Crystal; Space group; System; Functional; Remark; Result
Ti2SnPb3O9; Cmmm, orthorhombic; at 4.5 GPa; LAK; doubtful; orientationally averaged effective hole mass (harmonic average) 0.558 m_0
SiGe5N8; Pm, monoclinic; (001)-plane biaxial strain: -1.5%; LAK; doubtful; orientationally averaged effective hole mass (harmonic average) 3.951 m_0
GeBi2Sb2Te7; P3m1, trigonal; -; rVV10; doubtful: the gap is so narrow that the bands may be inverted; orientationally averaged effective hole mass (harmonic average) 0.049 m_0
Au3RbSe2; P-3m1, trigonal; (0001)-plane biaxial strain: +2.4%; DFT (PBEsol); -; "orientationally averaged effective hole mass (harmonic average) 0.409 m_0; E_strain 2.169 meV per atom; mean in-plane stress σ_∥ (positive = tensile) 0.508 GPa"
GeSi2; I-4m2, tetragonal; uniaxial [001] strain of +2%, laterally clamped; GLLB-SC; -; orientationally averaged effective hole mass (harmonic average) 0.175 m_0
PbZrBa2O6; P4/mmm, tetragonal; -; DFT (PBE); doubtful; orientationally averaged effective hole mass (harmonic average) 1.196 m_0
NbTaLi2O6; R3, rhombohedral; +1.6% biaxial strain parallel to (0001), zero out-of-plane strain; DFT (PBEsol); -; "orientationally averaged effective hole mass (harmonic average) 2.046 m_0; E_strain 3.975 meV per atom; mean in-plane stress σ_∥ (positive = tensile) 3.978 GPa"
ScSbTe3; -; ultrathin sheet; DFT (PBEsol); -; orientationally averaged effective hole mass (harmonic average) 0.475 m_0
GeSi13; R3, rhombohedral; -; GFN1-xTB (tight binding); -; "orientationally averaged effective hole mass (harmonic average) 0.285 m_0; Hill shear modulus 45.80 GPa; Hill Young's modulus E_H 116.0 GPa; stiffness matrix element C11 150.4 GPa; stiffness matrix element C12 52.77 GPa"
berlinite (AlPO4); P3121; at 10 GPa; DFT (r2SCAN); -; orientationally averaged effective hole mass (harmonic average) 3.711 m_0
Ta2PtP3F3; Cm, monoclinic; -; r²SCAN+rVV10; doubtful; orientationally averaged effective hole mass (harmonic average) 0.689 m_0
WTiO5; Cc, monoclinic; -; DFT (PBE); -; orientationally averaged effective hole mass (harmonic average) 3.415 m_0
ScInSe2Te; R3m; -; PBE+D3(BJ); doubtful: the gap is so narrow that the bands may be inverted; orientationally averaged effective hole mass (harmonic average) 0.348 m_0
MgCrO4 (magnesium chromate); Cmcm, orthorhombic; uniaxial [001] strain of +2%, laterally clamped; optB88-vdW; -; orientationally averaged effective hole mass (harmonic average) 2.079 m_0
SnZrS2Se2; P3m1, trigonal; -; r²SCAN+D3(BJ); -; orientationally averaged effective hole mass (harmonic average) 0.353 m_0
GaCu2ScO4; P-3m1, trigonal; (0001)-plane biaxial strain: -1.5%; DFT (PBEsol); doubtful; orientationally averaged effective hole mass (harmonic average) 1.192 m_0
MgZnSSe; P3m1; +2% biaxial strain in the (0001) plane; DFT (PBE); -; "orientationally averaged effective hole mass (harmonic average) 0.480 m_0; E_strain 5.600 meV per atom; mean in-plane stress σ_∥ (positive = tensile) 1.954 GPa"
B4AlSb5; Imm2; -; optB88-vdW; doubtful: the gap is so narrow that the bands may be inverted; orientationally averaged effective hole mass (harmonic average) 0.241 m_0
Zr3GeO8; Pmmm, orthorhombic; -; DFT-LDA; doubtful; orientationally averaged effective hole mass (harmonic average) 0.943 m_0
Pb5CdS4Se2; C2/m; -; DFT (PBEsol); -; orientationally averaged effective hole mass (harmonic average) 0.235 m_0
MgCd2SeTe2; P3m1, trigonal; -; r²SCAN+rVV10; -; orientationally averaged effective hole mass (harmonic average) 0.285 m_0
WMo2S4Se2; P3m1; +1.5% uniaxial strain along [1-100]; DFT (PBE); -; orientationally averaged effective hole mass (harmonic average) 0.877 m_0
Ge3SiO8; P2/m, monoclinic; (100)-plane biaxial strain: +2%; PW91; -; "orientationally averaged effective hole mass (harmonic average) 1.633 m_0; E_strain 9.208 meV per atom; mean in-plane stress σ_∥ (positive = tensile) 8.101 GPa"
AlN (aluminum nitride); P63/mmc, hexagonal; -; rev-vdW-DF2; -; orientationally averaged effective hole mass (harmonic average) 1.963 m_0